Ni$_8$O$_{23}$Sr$_8$ (Pm, No. 6) by r²SCAN+U => maximum local magnetic moment 0.75 Bohr magnetons, net magnetization 0.00 T, magnetic energy difference ΔE = E$_{other}$ − E$_{FM}$ (lowest-energy other order) -28 meV per magnetic atom